Simulation summary

1. 4H-SiC, nitrogen at an interstitial site adjacent to a sulfur-on-carbon substitution, 4H polytype, charge 0, spin 1/2, on the hexagonal site of C, about C1 symmetry, nucleus: Si with 3 C at 1.84 to 1.88 Å, 1 S at 2.14 Å and 1 Si at 2.63 Å, with the most spin: DD-PBE0 on HSE06 geometries (remark: this charge is never the stable one; the isotropic part lacks core polarization) isotropic part of the ²⁹Si hyperfine tensor -101 MHz, ²⁹Si dipolar hyperfine coupling T (A∥ = a<sub>iso</sub> + 2T) -28.1 MHz